Simulation summary

Task: estimate the GGA-PBEsol result for Co1 O2 Zn1 (P3m1) (ε_biax = +2.4% in the (0001) plane).
Answer: volume 11.7 Å³/atom